{"formula": "Pca2_1 ZrO₂ (001) slab in vacuum (4 cation layers)", "case": "polar axis: c, cell area: 27 Å², H₂O uptake: 2 per face per cell, face labels: as-cut polarization", "xc": "one-shot HSE06 on r2SCAN+rVV10 orbitals and geometries", "remark": "not checked against measurements; the film left that phase as it relaxed, and what it became depends on the search", "surface excess energy per unit area relative to the parent crystal and gaseous H₂O at 0 K, averaged over both sides [J/m^2]": -0.126, "energy with respect to the bulk monoclinic (P21/c) phase and isolated H₂O at 0 K [meV per cation]": 10.0}
{"formula": "Si₄O₅N₂ in the amorphous state", "case": "one CH4 molecule, site of lowest insertion energy in one supercell, nearest atom of the unperturbed glass 2.63 Å from its center, tightest contact H–O 2.17 Å", "xc": "r2SCAN on r2SCAN+rVV10 geometries", "remark": "not checked against measurements; a learned potential made the glass", "E(host + dissolved gas) − E(host) − E(free gas) [eV]": 0.40}
{"formula": "a-Al₂O₃ (7.2 OH/nm²)", "case": "reaction W(CO)6 → W(CO)5* + CO, lateral cell area 1.11 nm², under 10 Pa of gas", "xc": "transition-state theory on optB88-vdW//r2SCAN+rVV10", "remark": "r2SCAN+rVV10 missed its lab check on sticking probabilities; includes a surface proton's move; one patch of a glass that a learned potential made; other bonds change too; the slab has a lower form", "Arrhenius activation energy for reaction from the adsorbed state (250 °C) [eV]": 1.23, "base-10 logarithm of the unimolecular rate constant from the adsorbed state in s⁻¹ at 250 °C": 1.0}
{"formula": "gaseous Bi(OH)", "case": "name: hydroxobismuth", "xc": "ωB97M-V//ωB97X-D3(BJ)", "remark": "not checked against measurements", "first vertical ionization energy [eV]": 7.85, "AIE [eV]": 7.78, "vertical first electron affinity [eV]": 1.05, "adiabatic EA [eV]": 1.19, "anion VDE [eV]": 1.22}
{"formula": "α-In₂Se₃-structured In₂S₃ single layer", "case": "at +4% biaxial strain, in a form with sixfold metals and the middle anion centred (AbCaB), on the polar form's lattice", "xc": "PBEsol", "remark": "not checked against measurements", "energy difference ΔE with respect to the polar phase [meV per 5-atom cell]": 181.54}
{"formula": "SiO₂ in the amorphous state", "case": "reaction Si-O + H2S → Si-SH + H-O of one molecule with one Si-O bond, breaking one 1.64 Å bond, chosen for its low saddle-point energy, between an attacked Si with 4 O ligands and a leaving O linking 2 Si at an angle of 128°", "xc": "r2SCAN+rVV10", "remark": "this method missed its lab check on reaction energies; a learned potential made the glass", "net reaction energy E_rxn (reference: molecule in vacuum and empty glass matrix, negative values favorable) [eV]": 0.21}
{"formula": "reaction Rh(acac)* → Rh(CH3C(O)CHC(CH2)O)* + H* on Si-terminated MnP-type RhSi(011) (axes b < a < c)", "case": "acac: acetylacetonate", "xc": "rev-vdW-DF2", "remark": "this method puts whole depositions too far uphill", "energy change of the surface reaction, each species adsorbed on its own [eV]": 0.59}
{"formula": "reaction HCl* → Cl* + H* on Mo/Si-terminated tetragonal MoSi2(110)", "xc": "RPBE//rev-vdW-DF2", "remark": "not checked against measurements", "energy change of the surface reaction, each species adsorbed on its own [eV]": -1.10}
{"formula": "HfZrO4", "sg": "Pc", "case": "Y on Zr's site next to a vacancy of O, polar orthorhombic phase, Hf and Zr in alternate (001) planes, charge +1, on the O site with 2 Zr at 2.04 to 2.16 Å and 1 Hf at 2.13 Å, atom: Y with 7 O at 2.18 to 2.87 Å, part of the defect", "xc": "PBEsol ΔSCF on r2SCAN geometries", "remark": "such values missed their lab check, which had only other elements", "Y 3d core-level binding energy shift relative to substitutional Y on the Hf site in charge state -1 [eV]": 0.83}
{"formula": "reaction Ru(acac)2(CO)2* → Ru(acac)2(CO)* + CO* on Ru(0001) precovered with 5.0 H per nm²", "case": "1.59 nm² cell, acac: acetylacetonate", "xc": "harmonic transition-state theory on r2SCAN+rVV10//rev-vdW-DF2", "remark": "the same calculation in rev-vdW-DF2 missed its lab check on clean surfaces' barriers; the search may have missed a lower arrangement of the layer; any barrier to entering the layer is left out; may be too fast, as any rise to the separated fragments isn't counted", "base-10 logarithm of the reaction probability per incident gas molecule at 300 °C, if not blocked by the layer": 0.0}
{"formula": "low-density a-InGaZnO₄ (5.24 g/cm³) with interstitial H", "case": "168-atom model no. 1", "xc": "r2SCAN + transition-state theory", "remark": "a learned potential made the glass; not checked against measurements", "ratio of proton to deuteron diffusion coefficients at 100 °C": 1.6, "ratio of proton to deuteron diffusion coefficients at 200 °C": 1.6, "ratio of proton to deuteron diffusion coefficients at 300 °C": 1.6, "ratio of proton to deuteron diffusion coefficients at 400 °C": 1.5}
{"formula": "amorphous In-Ga-Zn oxide (In:Ga:Zn = 4:2:3)", "case": "hydroxyl's O at interstitial H (charge +1)", "xc": "HSE06 on r2SCAN geometries", "remark": "such values missed their lab check; a learned potential made the glass; some sites aren't minima in HSE06; some sites include a lasting rearrangement of the glass", "mean magnitude of the ¹⁷O quadrupolar coupling constant C_Q over the 6 sites coordinated by 1 In and 2 Zn [MHz]": 5.49}
{"formula": "H-terminated Ge(001)-(2×1)", "case": "band of the bend of H bonded to two Ge (mixed with the bend of GeH bonded to two Ge; the higher in wavenumber of 2 such; one mode per cell) at the reacting site after the step H* + H* → H2(g) (with both atoms from the first of two neighbouring top atoms that aren't dimerised (GeH-H and GeH-H); each site atom also has an outer H), cell covering 2.6 square nanometres", "xc": "r2SCAN+rVV10", "remark": "not checked against measurements; this method's intensities are noisy on Si and Ge, and weak ones by twofold or more; the product may have lower forms", "integrated IR absorption intensity per cell, polarised along the surface normal [km/mol]": 2.1}
{"formula": "process e⁻ + AlCl(NH₃) → Al(NH₃)⁻ + Cl (DEA, gas phase, product anion as loosely associated fragments)", "xc": "r2SCAN-D4//ωB97X-D3(BJ)", "remark": "not checked against measurements", "Eth (thermochemical, 0 K) [eV]": 4.84}
{"formula": "clean Cu(100) surface", "case": "reaction SiMe3(NMe2) → SiMe3* + NMe2* (SiMe3(NMe2) = (dimethylamino)trimethylsilane), lateral cell area 1.01 nm², under 10 Pa of gas", "xc": "transition-state theory on rev-vdW-DF2//r2SCAN+rVV10", "remark": "this method missed its lab check on sticking probabilities; a lower path may exist; with estimated vibrations", "base-10 logarithm of the unimolecular rate constant from the adsorbed state in s⁻¹ at 250 °C": -3.7}
{"formula": "second intermediate in the aqueous cleavage of the Si-O bond of Si(OH)3-OSiH3 (a cluster model of SiO2) by water (helped by HF)", "case": "3 further explicit waters, etchant at 1 mol/L, associative path; at this point: adduct", "xc": "ωB97M-V/SMD//B3LYP-D4", "Si–O(leaving group) Wiberg bond index": 0.55, "central Si atomic charge (IAO) [e]": 1.86, "leaving-oxygen IAO charge [e]": -1.01}
{"formula": "gaseous Si(SiMe3)Cl2⁺", "case": "singlet, cation of: dichloro(trimethylsilyl)silicon", "xc": "ωB97X-D3(BJ)", "Si–Si distance [Å]": 2.396, "Si–Cl distance (center to ligand) [Å]": 1.981, "Cl-Si-Cl angle (at the central atom) [degrees]": 112, "smallest Cl-Si-Si angle (at the central atom) [degrees]": 123, "largest Cl-Si-Si angle (at the central atom) [degrees]": 124}
{"formula": "O interstitial near the interfaces of HfO₂ on SiO₂ on Si(001)", "case": "1.1 Å inside amorphous SiO₂ from interface 1 between SiO₂ and the upper (001) surface of Si, coordinated by 2 Si (q = 0) or 2 Si (q = -2)", "xc": "r2SCAN", "remark": "one site in one model; the defect moves or rebonds away from this site; not converged with the cell's size; its depth differs with its charge; the same calculation in HSE06 missed its lab check", "thermodynamic charge-state transition energy (0/-2) from the top of the silicon valence band [eV]": 0.70}
{"formula": "(10-14) facet of MgCl₂", "case": "reaction Mg(N2H4)* + N2H4(g) → Mg(N2H4)2* at a top Mg atom (originally bonded to 5 Cl), simulation cell with a 1.56 nm² cross-section parallel to the surface", "xc": "r2SCAN+rVV10", "remark": "not checked against measurements", "reaction energy of the ligand's uptake [eV]": -1.60}
{"formula": "gaseous CF2I", "case": "name: difluoroiodomethyl radical", "xc": "ωB97M-V without VV10//ωB97X-D3(BJ)", "remark": "not checked against measurements", "electronic contribution to the mean static polarizability [Å3]": 7.56}
{"formula": "a-HfO₂ (6.7 OH/nm²)", "case": "reaction O-H* + Hf(MeCp)2Me2 → O-Hf(MeCp)Me2* + MeCpH (Hf(MeCp)2Me2 = dimethylbis(methylcyclopentadienyl)hafnium) at a full inhibitor layer of (dimethylamino)trimethylsilane (bound by SiMe3(NMe2) + H* → SiC3H9* + C2H7N; 2.5 per nm²), cell footprint 1.19 nm²", "xc": "rev-vdW-DF2//r2SCAN+rVV10", "remark": "not checked against measurements; from a constrained structure, not a true saddle; one patch of a glass that a learned potential made", "transition-state energy referenced to the reactants at infinite separation [eV]": 3.28, "reaction barrier from the adsorbed state [eV]": 3.94, "inhibitor-induced shift in transition-state energy (inhibited minus uninhibited surface, each at its best site) [eV]": 3.15}
{"formula": "SiO2 on Si(001)", "case": "O atom (bonded to 2 Si at 1.63 Å with an angle of 163°; 3.3 Å from the defect's centre; 2.2 Å into the amorphous SiO2 from the interface) at a Si dangling bond (backed by three Si) with added F (charge 0; at the interface) in a stack", "xc": "PBEsol ΔSCF on HSE06 geometries", "remark": "atoms' shifts narrowly missed their lab check; one small model of the interface", "XPS binding-energy shift of O 1s from the same atom's defect-free value [eV]": -0.09, "initial-state component of the O 1s CLS vs. the same atom in the defect-free cell [eV]": -0.18, "core-hole screening contribution to the O 1s shift with respect to the same atom in the absence of the defect [eV]": 0.09}
{"formula": "RhCl(PF₃)(ads) → Rh(PF₃)(ads) + Cl(ads) on RhAl(110) with mixed Al/Rh termination", "xc": "rev-vdW-DF2", "remark": "this method missed its lab check; the saddle has no imaginary mode on a rigid slab", "forward barrier Ea,fwd, referenced to the adsorbed reactant [eV]": 0.35}
{"formula": "argutite (GeO₂)", "case": "Y_Ge center, ground-state configuration in each charge state", "xc": "HSE06", "remark": "not checked against measurements", "defect relaxation volume in charge state -1 at EF = E_VBM [Å3]": 16.5, "V_rel (q = -1, EF = CBM) [Å3]": 8.1, "biaxial strain coefficient of the formation energy ((001) plane, tensile strain positive) in charge state -1, Fermi energy at the valence-band maximum [meV/%]": -263, "strain derivative of the defect formation energy under uniaxial tension along [100], charge state -1, Fermi level at the VBM [meV/%]": -72}
{"formula": "polar orthorhombic (Pca21) HfO2 with Gd on 12.5% of the cation sites and compensating vacancies on 3.12% of the O sites", "case": "stress-free, one quasi-random Hf28Gd4O62 cell, single domain, axis 1 the long one and 3 along the polarization as counted from fluorite", "xc": "r2SCAN+rVV10", "remark": "not checked against measurements", "piezoelectric strain constant d33 [pm/V]": -1.4, "piezoelectric strain constant d31 [pm/V]": 2.1, "piezoelectric strain constant d32 [pm/V]": -3.2, "piezoelectric strain constant d15 [pm/V]": 4.5, "piezoelectric strain constant d24 [pm/V]": 8.2, "thin-film piezoelectric coefficient d33,f along c, substrate-clamped [pm/V]": -1.89}
{"formula": "the gas-phase ion-pair formation e⁻ + SiH2Cl → SiH2⁺ + Cl⁻ + e⁻", "xc": "CCSD(T)//ωB97X-D3(BJ)", "remark": "not checked against measurements", "Eth (thermochemical, 0 K) [eV]": 9.21}
{"formula": "HfSiO₄", "sg": "I4₁/amd", "case": "P_Si center, total magnetization (μB): 0 for q = -1, 1 for q = -2", "xc": "HSE06", "remark": "it has rearranged away from the named sites; one charge is never the lowest (negative U); from an extrapolated curve; such values missed their lab check", "energy released on relaxing charge state -2 from the equilibrium geometry of charge state -1 to its own [eV]": 2.41, "Huang–Rhys S of the final charge state -2 after a vertical transition at the geometry of charge state -1": 57}
{"formula": "Si₃N₄ on polar-face Al₀.₂₅Ga₀.₇₅N", "case": "N atom (bonded to 1 H at 1.01 Å and 2 Si at 1.68 to 1.72 Å; 3.6 Å from the defect's centre; 3.2 Å into the amorphous Si3N4 from the interface at the metal face (0001) of Al0.25Ga0.75N) at an N vacancy (charge +1; 3.4 Å into the amorphous Si3N4 from the interface at the metal face (0001) of Al0.25Ga0.75N) in a stack", "xc": "r2SCAN ΔSCF on HSE06 geometries", "remark": "atoms' shifts narrowly missed their lab check; one small model of the interface", "XPS binding-energy shift of N 1s from the same atom's defect-free value [eV]": 0.29}
{"formula": "amorphous-phase Ti₅₄Si₃₆N₁₀", "case": "rapidly cooled from the liquid state", "xc": "r2SCAN on PBEsol geometries", "remark": "a learned potential made the glass", "electronic density of states at the Fermi energy [states/(eV atom)]": 0.60}
{"formula": "CH₂COH adsorbate on Rh(111)", "xc": "rev-vdW-DF2", "remark": "this method missed its lab check", "ΔEf (vs. CH₄(g), H₂O(g), H₂(g)) [eV]": 1.88}
{"formula": "L21 Ni₂VAl", "case": "relaxed using the r2SCAN functional", "xc": "r2SCAN", "remark": "the lattice has imaginary phonons at 295 K in one or more functionals", "mean Fermi velocity vF [×10⁵ m/s]": 2.86}
{"formula": "4H-SiC", "sg": "P6₃mc", "case": "(Cᵢ + Nᵢ) complex, 4H polytype, charge 0, spin 1/2, about C1 symmetry, nucleus: Si with 4 C at 1.84 to 1.89 Å, 2.75 Å from the atom with the most spin", "xc": "DD-PBE0 on HSE06 geometries", "remark": "this charge is never the stable one", "∫(ρ↑ − ρ↓) dV over the atom's Voronoi cell [electrons]": 0.039}